Simulation summary

SrCu3 (C2/m), Ba substituting for Sr (20-fold site), 1 in 9
functional: HSE06
D(E) averaged from about 0.4 eV below to about 0.4 eV above EF: 0.367 states/eV per atom

Ag1 Al7 (R-3m), H_i^× center, simulation box of 32 atoms
functional: mBEEF
D(E) averaged from about 0.4 eV below to about 0.4 eV above EF: 0.326 states/eV per atom

Ag3 Au1 In2 (P3m1), Mg_Ag center (site 4 of 6), substitution level 1/24
functional: r2SCAN
D(E) averaged from about 0.4 eV below to about 0.4 eV above EF: 0.318 states/eV per atom

δ-Al3Ni2 (P-3m1)
functional: LDA
D(E) averaged from about 0.4 eV below to about 0.4 eV above EF: 0.293 states/eV per atom

Al2 Fe9 In10 (C2)
functional: PBEsol
D(E) averaged from about 0.4 eV below to about 0.4 eV above EF: 0.659 states/eV per atom
degree of spin polarisation around EF: -47.60 %
maximum local spin moment: 2.486 Bohr magnetons
ΔH_mix relative to Fe3Al4 (C2/m) and Fe3In4 (C2/m): 18.57 meV per atom

Mo1 Nb3 S7 Se1 (R3m), V_S^× center (site 4 of 7), simulation box of 36 atoms
functional: GFN1-xTB (tight binding)
D(E) averaged from about 0.4 eV below to about 0.4 eV above EF: 0.747 states/eV per atom

In1 N3 Zr4 (P63/mmc), V_Zr^× center (3-fold site), simulation box of 48 atoms
functional: PBEsol
D(E) averaged from about 0.4 eV below to about 0.4 eV above EF: 0.330 states/eV per atom

Ag1 Au1 Cu2 Pt3 (P1)
functional: PBEsol
D(E) averaged from about 0.4 eV below to about 0.4 eV above EF: 0.642 states/eV per atom
ΔH_mix relative to Pt3Ag2Cu2 (C2/m) and Pt3Au2Cu2 (C2/m): -2.992 meV per atom